Calculated properties

We ran LDA on neutral interstitial O (O_i) in tetragonal MnAu9Ag2 (P4/mmm) (periodic cell with 24 atoms) (remark: not the ground state) and found that its D(E) averaged from about 0.4 eV below to about 0.4 eV above EF is 0.340 states/eV per atom, its degree of spin polarisation around EF is -16.07 %, its net spin magnetization integrated over the cell is 8.942 μB and its largest atomic spin magnetic moment is 4.038 μB.
We ran HSE06 on monoclinic TiNb2C2 (C2/c) and found that its D(E) averaged from about 0.4 eV below to about 0.4 eV above EF is 0.423 states/eV per atom.